DFT results

| compound | space group | system | functional | remark | result |
|---|---|---|---|---|---|
| Pd2Al3 | P-3m1 | free-standing 3.1 nm thick (0001) film, 30 atomic layers, both faces Al-terminated and cut 1.02 Å above the next Pd layer, 300 K, current along [11-20] | PBEsol on rescaled r²SCAN geometries | not checked against measurements | ballistic Landauer conductance per width 21.8 G₀/nm; ballistic conductance per unit area 0.546 ×10¹⁵ S/m²; specific ballistic conductance (G/A) divided by its bulk value 0.979; electrical conductivity normalized to the bulk value for the same constant relaxation time 0.901 |
| Al3Hf | I4/mmm | free-standing 3.05 nm thick (112) film, D022 structure, 13 atomic layers, 300 K, current along [1-10] | RPBE on rescaled r²SCAN geometries | not checked against measurements | ballistic Landauer conductance per width 11.7 G₀/nm; ballistic conductance per unit area 0.294 ×10¹⁵ S/m²; specific ballistic conductance (G/A) divided by its bulk value 0.647; electrical conductivity normalized to the bulk value for the same constant relaxation time 0.389 |
| AlPt | P2₁3, No. 198 | freestanding 0.73-nm-thick (100)-oriented thin film, 6 atomic planes, top and bottom Al/Pt-terminated and truncated 0.92 Å above the next Al/Pt plane, ordered O adatoms on the top face at a coverage of 4.2 nm⁻², 300 K, in-plane transport along the better-conducting <100> axis | DFT-r2SCAN | not checked against measurements | ballistic Landauer conductance per unit width at μ − EF = -0.2 eV 2.95 G₀/nm; ballistic Landauer conductance per unit width at μ − EF = -0.1 eV 2.97 G₀/nm; ballistic Landauer conductance per unit width at μ − EF = +0.1 eV 2.67 G₀/nm; ballistic Landauer conductance per unit width at μ − EF = +0.2 eV 1.75 G₀/nm |
| Ag | Fm3̄m, No. 225 | freestanding 1.19-nm-thick (111)-oriented thin film, slab of 5 atomic layers, ordered H adlayer (6.9 atoms/nm²) on the top surface, 300 K, transport along [12̄1] | RPBE on rescaled r²SCAN geometries | not checked against measurements | ballistic Landauer conductance per unit width at μ − EF = -0.2 eV 10.2 G₀/nm; ballistic Landauer conductance per unit width at μ − EF = -0.1 eV 9.67 G₀/nm; ballistic Landauer conductance per unit width at μ − EF = +0.1 eV 9.88 G₀/nm; ballistic Landauer conductance per unit width at μ − EF = +0.2 eV 9.96 G₀/nm |
| Al₂Au | Fm3̄m, No. 225 | freestanding 1.04-nm-thick (111)-oriented thin film, 9 atomic planes, Al termination top and bottom, bulk-truncated d12(Al–Au) = 0.87 Å, 300 K, I ∥ [12̄1] | PBEsol on rescaled r²SCAN geometries | not checked against measurements | ballistic Landauer conductance per width 9.57 G₀/nm; ballistic conductance per unit area 0.714 ×10¹⁵ S/m²; specific ballistic conductance (G/A) divided by its bulk value 0.956; electrical conductivity normalized to the bulk value for the same constant relaxation time 0.654 |
| Ru2Si | Pnma | free-standing 0.2 nm thick (010) film, 1 atomic layer, 300 K, current along [001] | RPBE on rescaled r²SCAN geometries | not checked against measurements | ballistic Landauer conductance per width 1.42 G₀/nm; ballistic conductance per unit area 0.545 ×10¹⁵ S/m²; specific ballistic conductance (G/A) divided by its bulk value 1.02; electrical conductivity normalized to the bulk value for the same constant relaxation time 0.813; relative contribution of the majority spin channel to the total ballistic conductance 19 % |
| HfN | Fm3̄m, No. 225 | freestanding 1.17-nm-thick (111)-oriented thin film, 9-atomic-layer slab, Hf termination on both surfaces, 300 K, current ∥ [101̄] | RPBE on rescaled r²SCAN geometries | not checked against measurements; functionals differ widely on its moments | ballistic Landauer conductance per width 10.2 G₀/nm; ballistic conductance per unit area 0.667 ×10¹⁵ S/m²; specific ballistic conductance (G/A) divided by its bulk value 0.590; electrical conductivity normalized to the bulk value for the same constant relaxation time 0.220; relative contribution of the majority spin channel to the total ballistic conductance 45 % |
| Ta₂Si | I4/mcm, No. 140 | freestanding 1.03-nm-thick (100)-oriented thin film, 10-atomic-layer slab, Si termination on both surfaces, 300 K, current ∥ [010] | DFT-r2SCAN | not checked against measurements | ballistic Landauer conductance per width 3.84 G₀/nm; ballistic conductance per unit area 0.289 ×10¹⁵ S/m²; specific ballistic conductance (G/A) divided by its bulk value 0.703; electrical conductivity normalized to the bulk value for the same constant relaxation time 0.585 |